Computed values

AM05 gives SrMg$_{2}$Sb$_{2}$O$_{8}$ [P-3, trigonal] an average volume per atom of 17.7 Å3/atom.

PET-OMat-S (machine-learned potential) gives CoNiGe$_{2}$Si$_{2}$ [R3m, rhombohedral] an elastic constant C$_{44}$ of 41.80 GPa, a Voigt-Reuss-Hill Poisson ratio ν$_{VRH}$ of 0.369, a v$_{L}$ (polycrystal) of 5.450 km/s, a transverse acoustic velocity v$_{T}$ in polycrystalline form of 2.485 km/s and a Debye temperature from elastic wave velocities of 344.8 K.

AM05 predicts that Hf4BN3 [Pm-3m] has a density of states N(E) averaged over approximately E$_{F}$ ± 0.2 eV of 0.276 states/eV per atom, a G$_{H}$ of 178.6 GPa, a Young's modulus (Voigt–Reuss–Hill average) of 435.2 GPa, an elastic constant C$_{11}$ of 561.7 GPa, an elastic constant C$_{12}$ of 105.5 GPa and an elastic constant C$_{44}$ of 151.6 GPa.

HSE gives Ca$_{2}$MoO$_{5}$ [C2, monoclinic] (-1.5% (001) biaxial strain) an average volume per atom of 14.9 Å3/atom.